Ir3RhCo4 (C2/m, No. 12) by r2SCAN → largest magnetic moment from the spin density integrated over an atomic sphere 2.04 Bohr magnetons
Mn4Sm8Ba5O21 (I4/m, No. 87) by HSE06 (remark: 4f moments left out) → largest unsigned sphere-projected magnetic moment among manganese sites 3.99 Bohr magnetons
Zr5O2N5 (C2/m, No. 12) by r2SCAN → O-site Vzz -2.62 ×10²¹ V/m², O quadrupolar asymmetry parameter ηQ 0.40, magnitude of e²qQ/h at the O site 1.62 MHz, highest ν_NQR(O) 0.473 MHz
Cr2NiNa3S6 (C2/m, No. 12) by HSE06 → calculated direct band gap 0.84 eV
Ti2Ta4Nb5 (P-1) by r2SCAN → shear modulus 41.3 GPa, modulus of elasticity 115 GPa, Poisson's ratio σ 0.39, mass density 10.9 g/cm³, modulus of hydrostatic compression 172 GPa, AU 0.43
In4AuPd15 (P4/mmm, No. 123) by r2SCAN → interband ε2 at 0.5 eV 115, interband ε2 at 0.75 eV 68, interband ε2 at 1 eV 34, interband ε2 at 1.25 eV 25, interband ε2 at 1.5 eV 22, interband ε2 at 2 eV 21
In6AgSr2 (C2/m, No. 12) by r2SCAN → mean Bader effective charge QB of Sr 1.34 e, mean Bader effective charge QB of Ag -0.56 e, mean Bader effective charge QB of In -0.35 e
Pd3Te8 (R-3, No. 148) by r2SCAN+rVV10 → shear modulus 31.2 GPa, modulus of elasticity 81.5 GPa, Poisson's ratio σ 0.31, mass density 8.04 g/cm³, modulus of hydrostatic compression 70.1 GPa, AU 0.12
RhPdNiS4 (Imma, No. 74) by r2SCAN → mean Ni Bader volume 9.5 Å³, mean Pd Bader volume 19.5 Å³, mean Rh Bader volume 13.7 Å³, mean S Bader volume 18.5 Å³
Cd4Te3S (Pmn21) by r2SCAN+rVV10 → E_form -0.57 eV atom⁻¹
SnScCuTe2Se (Cmcm, No. 63) by r2SCAN shifted to the HSE06 gap → refractive index for 589 nm light polarised parallel to the a-axis 5.68, real part of the refractive index for E ∥ b at 589 nm 5.51, refractive index along the c axis at 589 nm 6.13
tetragonal NH6PO4 by r2SCAN → valence-band hole effective mass within the ab plane 9.4 m0, mh* (∥ c) 23 m0